First-principles data

Within hybrid DFT (HSE06), double perovskite Ba2YSbO6 is found to have a computed VBM–CBM gap of 5.7 eV.
Within harmonic phonons in HSE06 (with PBEsol+U's Born charges), K2V3O8 fresnoite is found to have a HSE06 mean phonon frequency ⟨ω⟩ of 372 cm-1, a zero-point vibrational energy calculated with HSE06 of 69.1 meV atom⁻¹, a phonon ω_min over cell-doubling q (HSE06, < 0 if imaginary) of 21 cm-1, a maximum phonon frequency (HSE06) of 1097 cm-1, an average force constant of vanadium (HSE06) of 762 N/m and a mean vibration frequency ⟨ω⟩ of vanadium atoms at the HSE06 level of 401 cm-1.